- the gas-phase dissociative ionization e⁻ + GeH3(OSiMe3) → GeH2(OSiMe3) + H⁺ + 2 e⁻: PBE0-D3(BJ)//ωB97X-D3(BJ) (remark: not checked against measurements) thermochemical threshold at 0 K 17.02 eV
- the gas-phase dissociative ionization e⁻ + BBrI → BI⁺ + Br + 2 e⁻: B2GP-PLYP-D3(BJ)//ωB97X-D3(BJ) (remark: not checked against measurements) thermochemical threshold at 0 K 12.07 eV